Simulation summary

PBEsol predicts that indium gallium nitride (In2GaN3) (space group P-3m1, No. 164) (remark: doubtful) has a CBM effective mass of 0.22 m_0.
PBE gives Cs2SiF6 (space group Fm-3m, No. 225) a CBM effective mass of 0.52 m_0.
LDA predicts that luzonite-type In0.25Ga0.75P has a CBM effective mass of 0.13 m_0.
rSCAN predicts that B3 BeSe has a CBM effective mass of 0.34 m_0.
PBEsol predicts that ordered Ba0.25Sr0.75S (space group Pm-3m, No. 221) has a CBM effective mass of 0.41 m_0.
PBEsol predicts that ordered K1.75Li0.25S (space group P-43m, No. 215) has a CBM effective mass of 0.35 m_0.
PBE predicts that scandium aluminum nitride (ScAl2N3) (space group P3m1, No. 156) (under uniaxial strain of +3% in the [0001] direction, other dimensions fixed) has a CBM effective mass of 1.30 m_0.
SCAN gives K2PdBr4 (space group P4/mmm) a CBM effective mass of 0.79 m_0.
PBEsol predicts that hafnium nickel tin germanide (Hf4Ni4SnGe3) (space group P-43m, No. 215) has a CBM effective mass of 0.57 m_0.
GLLB-SC predicts that rhombohedral KNbO3 (remark: doubtful) has a CBM effective mass of 0.77 m_0.
mBJ gives magnesium titanium oxide (Mg2TiO4) (space group Fd-3m, No. 227) (fixed Mg2SiO4 cell) a CBM effective mass of 3.17 m_0.
optB86b-vdW gives zinc blende Si0.5Ge0.5 (space group F-43m, No. 216) (P = 1.5 GPa) a CBM effective mass of 0.27 m_0.
When CdTe (F-43m) is measured, the electron mass is 0.11 m_e (zincblende, 300 K). LDA gives zinc blende CdTe a CBM effective mass of 0.05 m_0.
PBE predicts that hexagonal Li3P (space group P63/mmc, No. 194) ((11-20) plane strained biaxially by +1%) has a CBM effective mass of 0.30 m_0.
r2SCAN predicts that fluorite CaF2 has a CBM effective mass of 0.56 m_0.
PBEsol predicts that BaCO3 (space group R3m, No. 160) has a CBM effective mass of 0.91 m_0.